DFT results

According to r²SCAN+rVV10, the SnSO₄(001) surface (Pnma, No. 62) (top layer O, then O and S, from the bulk band edges) has an ionisation energy of 7.70 eV.